{"compound": "monoclinic Ga₈PAs₆Sb", "space_group": "#6", "system": "neutral Ga vacancy (site 3 of 8), pure-element reservoirs, 32-atom supercell", "method": "PET-OMat-S (machine-learned potential)", "defect formation energy [eV]": 2.80}
{"compound": "orthorhombic GeO₂", "space_group": "#62", "system": "In substitutional on Ge, on 1 of 8 sublattice sites", "method": "vdW-DF2", "net spin moment of the cell [μB]": 1, "largest spin moment on one atom [μB]": 0.292}
{"compound": "hexagonal CaCuSn(10-10) slab", "space_group": "#189", "system": "6.4 Å slab", "method": "PBEsol", "surface energy [J/m²]": 1.00}
{"compound": "tetragonal Sc₂ZrIn", "space_group": "#139", "method": "MACE-MPA-0 (machine-learned potential)", "energy of formation [eV per atom]": -0.23}
{"compound": "tetragonal KTlSe₂(100) slab", "space_group": "#140", "system": "12.0 Å slab", "method": "WC", "electron affinity [eV]": 4.28}
{"compound": "Sc5GeS5", "space_group": "C2/m", "method": "r2SCAN", "elastic Debye temperature [K]": 498.5}
{"compound": "Sr3AsSb", "space_group": "Pmmn", "system": "(100) surface, 7.1 Å film", "method": "LDA", "ionization potential [eV]": 3.47}
{"compound": "tetragonal Al₂CS", "space_group": "#115", "system": "P substitutional on C, on 1 of 8 sublattice sites", "method": "PET-OMAD-S (machine-learned potential)", "substitution energy [eV]": -0.78}
{"compound": "Ag2ZnAsSe3S", "space_group": "P1", "method": "PBEsol", "volume [Å³ per atom]": 24.0}
{"compound": "trigonal Zr₈Ga₄CN₃", "space_group": "#164", "method": "r2SCAN+rVV10", "density of states within about 0.4 eV of the Fermi level [states/eV per atom]": 0.329}
{"compound": "tetragonal HfNbPd(100) slab", "space_group": "#129", "system": "8.5 Å slab", "method": "r2SCAN", "mean distance to the nearest neighbour [Å]": 2.675, "distance between the film's outermost nuclei [Å]": 6.673, "shortest distance between two atoms [Å]": 2.599}
{"compound": "cubic LuF₃", "space_group": "#221", "system": "neutral H in an interstitial position, 32-atom supercell", "method": "DD-r2SCANH", "remark": "doubtful: differences from other cells or methods may come from unequal k-meshes, smearings or other settings", "largest spin moment on one atom [μB]": 0.382}
{"compound": "Ti6ZnBi", "space_group": "P-6m2", "system": "neutral Ti vacancy (site 2 of 2), 24-atom cell", "method": "rSCAN", "density of states within about 0.4 eV of the Fermi level [states/eV per atom]": 1.137}
{"compound": "ZrInSb2", "space_group": "Amm2", "system": "(010) surface, 5.9 Å film", "method": "AM05", "remark": "doubtful: it includes the strain energy of another functional's geometry", "surface energy [J/m²]": 1.04}
{"compound": "monoclinic Sr₂Y₂Au₂SeS₅", "space_group": "#6", "method": "HSE06", "calculated band gap [eV]": 1.30}
{"compound": "Hf3Rh4In", "space_group": "R-3m", "system": "neutral Hf vacancy (14-fold site), 32-atom cell, from the pure elements", "method": "PBEsol", "defect formation energy [eV]": 2.59}
{"compound": "monoclinic KNaZnSe₂", "space_group": "#15", "method": "r2SCAN", "calculated band gap [eV]": 2.42}
{"compound": "RuB₂", "system": "film, in (110) orientation,, ≈7 Å thick, B → C substitution at the outermost B sites", "method": "r2SCAN", "density of states within about 0.2 eV of the Fermi level [states/eV per atom]": 0.321}
{"compound": "monoclinic CoNi₃Al₄", "space_group": "#12", "system": "Ga substitutional on Co, on 1 of 4 sublattice sites", "method": "PBEsol", "lattice constant a [Å]": 5.736, "lattice constant b [Å]": 11.46, "lattice constant c [Å]": 2.882, "mean distance from the doped site to its 8 nearest neighbours [Å]": 2.584, "change in volume per atom [%]": 1.904}
{"compound": "monoclinic Rb₃LiAg₂BiSb", "space_group": "#6", "method": "PBEsol", "energy of mixing from Rb3LiAg2Bi2 and Rb3LiAg2Sb2 in the Pm structure [meV/atom]": -1.113}
{"compound": "monoclinic Ga₂SSe₂", "space_group": "#8", "method": "PET-OMat-S+D3(BJ) (machine-learned potential)", "volume [Å³ per atom]": 23.5}
{"compound": "trigonal Hf₆IrSb₂", "space_group": "#157", "system": "neutral Hf vacancy (13-fold site), pure-element reservoirs, 27-atom supercell", "method": "HSE06", "remark": "doubtful: it includes the strain energy of another functional's geometry", "defect formation energy [eV]": 2.75}
{"compound": "monoclinic Cd₆ZnHg₃Se₂Te₈", "space_group": "#6", "method": "HSE06", "calculated band gap [eV]": 0.74}
{"compound": "tetragonal RhPtGa₄", "space_group": "#123", "system": "neutral Rh vacancy, 48-atom supercell", "method": "HISS", "density of states within about 0.4 eV of the Fermi level [states/eV per atom]": 0.362}